compound & system & functional & remark & vacuum level (VL) shift due to the adsorbate, referenced to the adsorbate-free surface [eV] \\
\hline
fluorinated m-HfO2(001) with 7.6 bridging F/nm² & intact adsorbed ClF3, surface concentration Γ = 0.95 nm⁻² & r²SCAN on r²SCAN+rVV10 geometries & one of several forms of this termination; the surface is metastable, as it has a lower form; at best metastable, as a reacted form is lower & -0.53 \\
α-quartz SiO2(10-10) bearing 7.6 vicinal Si-OH per nm² & intact adsorbed InMe3, surface concentration Γ = 0.76 nm⁻² & r²SCAN on r²SCAN+rVV10 geometries & - & -0.10 \\